Q: What does r²SCAN+rVV10 give for polar orthorhombic (Pca21) Hf0.5Zr0.5O2 with Mg on 6.25% of the cation sites and compensating vacancies on 3.12% of the O sites ((001) film at +2% biaxial strain, one quasi-random Hf15Zr15Mg2O62 cell, uniform polarization reversal through the tetragonal structure) (remark: this method missed its lab check; the tetragonal structure is distorted; real films switch at far lower fields)?
A: The intrinsic coercive field from the path's steepest slope (forward) is 13.0 MV/cm and the intrinsic coercive field from the path's steepest slope (backward) is 12.2 MV/cm.

Q: What does RPBE on r²SCAN geometries give for the point defect Ge_Ta in Ta2C in P-3m1 (remark: not checked against measurements)?
A: The solution energy (against bulk Ge and bulk Ta) is 3.30 eV.

Q: What does HSE06 give for the point defect Ga_Zr in monoclinic ZrO2 in P21/c (charge +2, spin 3/2, about C1 symmetry) (remark: a lower, rearranged state exists)?
A: The net spin on all the Ga atoms is -0.01 electrons, the net spin on all the O atoms is 3.11 electrons and the net spin on all the Zr atoms is -0.10 electrons.

Q: What does r2SCAN give for InGaZnO4 (R3m) with Y on 11.1% of the In sites (1.4×10²¹ cm⁻³) (crystal with Ga and Zn in separate layers, periodic array of neutral dopants, at the undoped r2SCAN lattice, no spin-orbit coupling) (remark: not checked against measurements)?
A: The dopant scattering potential for electrons (rms matrix element times cell volume, between states 0.73 Å⁻¹ apart and 1.51 eV from the band edge) is 26 eV Å³.

Task: estimate the HSE06 result for the point defect Sc_Ga in GaSb.
Answer: distance from the Sc atom to its nearest neighbour, Sb (charge 0) 2.75 Å and displacement of the Sc atom from the lattice site (charge 0) 0.19 Å

Q: What does r²SCAN+rVV10 give for the reaction O-H* + ZnMe2 → O-ZnMe* + CH4 (first ligand exchange) on (-111) surface of monoclinic HfO2, hydroxylated with 2.3 terminal and 2.3 bridging OH per nm² (1.31 nm² cell) (remark: not checked against measurements; the reference surface relaxed to a lower form)?
A: The reaction energy (from the separated reactants to the separated products) is -1.57 eV, the reaction energy (from the separated reactants to the adsorbed products, before desorption) is -1.76 eV and the desorption energy of the gaseous product is 0.19 eV.

Q: What does B3LYP-D4/C-PCM give for the second intermediate in the aqueous cleavage of the Si-N bond of Si(OH)3-N(CH3)SiH3 (a cluster model of SiCN) by F⁻ (3 further explicit waters, etchant at 1 mol/L, associative path; at this point: adduct)?
A: The Si-N distance (bond to the leaving group) is 2.048 Å, the Si-F distance (new bond) is 1.708 Å and the angle between the new bond and the bond to the leaving group is 175 degrees.

Q: What does HISS give for a Ge vacancy near the interface of HfO2 on Ge(001) (0.5 Å into the Ge from interface 1, the upper (001) face of Ge against HfO2, at a site bonded to 2 Ge + 2 O) (remark: one site in one model; includes a wider rearrangement of the stack; not converged with the cell's size; the same calculation in HSE06 missed its lab check)?
A: The effective correlation energy U (charge -1) is 0.99 eV, the effective correlation energy U (charge -2) is -0.78 eV and the effective correlation energy U (charge -3) is 0.20 eV.

Q: What does PBEsol on HSE06 geometries give for the point defect Ti_Hf in HfSiO4 in I41/amd (charge +1, spin 1/2, about C1 symmetry, nucleus: Hf with 8 O at 2.06 to 2.32 Å, 2.13 Å from the atom with the most spin)?
A: The net spin on the atom (in its Voronoi cell) is -0.008 electrons.

Q: What does r2SCAN give for the interstitial-interstitial B–H complex in Mo in Im-3m (108-site supercell) (remark: not checked against measurements)?
A: The binding energy (of the most stable configuration found, positive if they attract) is 0.082 eV.

Task: estimate the r²SCAN + harmonic transition-state theory result for N hopping between interstitial positions in MoP in P-6m2 (in the fastest direction, within the (001) plane, under 1 bar each of NH3 and H2, as if the solution stayed dilute and no compound formed) (remark: not checked against measurements).
Answer: log10 of the permeability in atoms/(m s) (100 °C) -49.5, log10 of the permeability in atoms/(m s) (400 °C) -16.9 and log10 of the permeability in atoms/(m s) (800 °C) -1.5

Task: estimate the LAK on r²SCAN geometries result for an In atom (bonded to 5 O; 3.35 Å from the defect) at interstitial H (charge +1; as a hydroxyl; nearest metals Ga at 2.6 Å, In at 2.6 Å, In at 2.8 Å, In at 3.0 Å and In at 3.3 Å) in amorphous In-Ga-Zn oxide (In:Ga:Zn = 4:1:1) (remark: such values missed their lab check, which had only other elements; a learned potential made the glass; the structure isn't a minimum in HSE06; includes a lasting rearrangement of the glass).
Answer: quadrupole coupling C_Q of ¹¹⁵In -327 MHz

Task: estimate the transition-state theory on r²SCAN+rVV10 result for the reaction Ge-Se + NH3 → Ge-NH2 + H-Se of one molecule with one Ge-Se bond in amorphous-phase GeSe (at one 2.4 Å bond picked as typical, with the attacked Ge bonded to 4 Se, and the leaving Se to 2 Ge at an angle of 98° to the bond) (remark: not checked against measurements; a learned potential made the glass; other bonds change too; a higher saddle may lie on the way; no tunnelling or back reaction).
Answer: log10 of the rate per bond in s⁻¹ (in equilibrium with the gas at 1 bar, 400 °C) -6.6 and log10 of the rate per bond in s⁻¹ (in equilibrium with the gas at 1 bar, 900 °C) -1.3

Q: What does r2SCAN give for K interstitial at the 90° Shockley partial dislocation in Si in Fd-3m (Burgers vector 1/6⟨112⟩, line along ⟨110⟩, glide plane (111), core structure: glide set, with the single-period reconstruction, one defect per 15.4 Å of line) (remark: this method missed its lab check; the clean core has a lower form, which was corrected for)?
A: The binding energy to the dislocation (positive if they attract, charge +1) is 2.91 eV.

Task: estimate the harmonic transition-state theory on optB88-vdW//rev-vdW-DF2 result for Al(N(CH3)2)2(a) + ZrF4(a) → Al(N(CH3)2)2F(a) + ZrF3(a) on Al-terminated D023-ZrAl3 (110) (remark: the same calculation in rev-vdW-DF2 missed its lab check on barriers).
Answer: log10 of the forward rate constant in s⁻¹ (200 °C, per site at unit coverages) 4.3, log10 of the forward rate constant in s⁻¹ (300 °C, per site at unit coverages) 5.8, log10 of the forward rate constant in s⁻¹ (400 °C, per site at unit coverages) 6.9 and log10 of the backward rate constant in s⁻¹ (300 °C, per site at unit coverages) 9.1

Q: What does CCSD(T)//ωB97X-D3(BJ) give for the gas-phase ion-pair formation e⁻ + SeCl(NEt2) → Se(NEt2)⁺ + Cl⁻ + e⁻ (remark: not checked against measurements)?
A: The thermochemical threshold energy at 0 K is 6.39 eV.

Q: What does RPBE//r²SCAN+rVV10 give for the reaction Sc(NH2)3* → Sc vacancy + Sc(NH2)3(g) at a top Sc atom (originally bonded to 5 F) on fivefold-coordinated site on ScF3(100) (1.62 nm² cell) (remark: not checked against measurements; a state may be metastable; includes a rearrangement of the surface; the vacancy's form may be peculiar to r2SCAN+rVV10)?
A: The desorption energy of the etch product is 4.45 eV.

Task: estimate the LDA result for the 8-formula-unit perovskite BaTiO3 cell containing 1 W in place of Ti and 1 vacant Ba site (lowest arrangement found, stress-free, space group R3m, pseudocubic axes a ≤ b ≤ c) (remark: the same calculation in r2SCAN+rVV10 missed its lab check; the cell is polar, so this may be a frozen ferroelectric's response).
Answer: soft-mode frequency along a 141 cm-1, soft-mode frequency along b 141 cm-1, soft-mode frequency along c 141 cm-1, soft-mode share of the ionic permittivity along a 0.32, soft-mode share of the ionic permittivity along b 0.32 and soft-mode share of the ionic permittivity along c 0.32

Task: estimate the PBEsol ΔSCF on r²SCAN+rVV10 geometries result for an F atom (bonded to C; one of 6 alike) of intact adsorbed hexafluoroacetylacetone (enol) on pristine In0.5Ga0.5As(110) (coverage 0.69 per nm²) (remark: not checked against measurements; the alloy is an ordered stand-in).
Answer: core-level F 1s binding-energy shift (relative to F bonded to C in gaseous Hhfac, a mean over 6 such atoms) -1.90 eV

Q: What does rev-vdW-DF2 give for the reaction CH3CHCHC* → CH2CHCHC* + H* on Pt(111) (remark: the barrier may be too low, as DFT didn't follow the whole path)?
A: The C-H distance in the transition state (breaking bond) is 1.64 Å, the magnitude of the transition state's imaginary frequency (rigid slab) is 362 cm-1, the net Bader charge on the adsorbate in the transition state is 0.02 e and the zero-point correction to the forward barrier is -0.15 eV.

Q: What does r2SCAN give for an O atom (bonded to 4 In; 3.59 Å from the defect) at interstitial H (charge -1; as a hydroxyl; nearest metals In at 2.6 Å, Zn at 2.6 Å, In at 2.6 Å, In at 2.9 Å and Zn at 2.9 Å) in amorphous indium-zinc oxide (1:1 In:Zn) (remark: not checked against measurements; a learned potential made the glass; metals trap two of the electrons, and in HSE06 such forms are almost never as stable as charge +1; includes a lasting rearrangement of the glass; without the cell's charged background, about 0.2 eV higher per unit of positive charge; with the core hole its sign may differ)?
A: The initial-state O 1s binding-energy shift (relative to its element's mean in the defect-free film) is 0.23 eV and the initial-state O 1s binding-energy shift (relative to the same atom without the defect) is 0.01 eV.

Q: What does CCSD(T) with measured sublimation enthalpies give for the reaction RhCp(CO)2(g) + 29/6 O3(g) → Rh(s) + 7 CO2(g) + 5/2 H2O(g)?
A: The reaction enthalpy at 298 K is -40.49 eV.

Q: What does DD-PBE0 on HSE06 geometries give for the point defect B_N in c-BN (charge +1, spin 1/2, about Cs symmetry, nucleus: N with 4 B at 1.52 to 1.58 Å, 2.64 Å from the atom with the most spin, mean of 2 alike) (remark: the ground state is unsure)?
A: The isotropic ¹⁴N hyperfine coupling a is 3.76 MHz, the axial ¹⁴N hyperfine coupling b (A∥ = a + 2b) is 2.58 MHz and the net spin on the atom (in its Voronoi cell) is 0.036 electrons.

Q: What does r2SCAN give for interstitial Ag in amorphous SiOCN containing 11% H (charge -1, Fermi level at mid-gap, mean over cells' lowest sites) (remark: not checked against measurements; the glass is a bond-switching model)?
A: The solution energy (against bulk Ag) is 2.20 eV and the solution energy (against a free Ag atom) is -0.68 eV.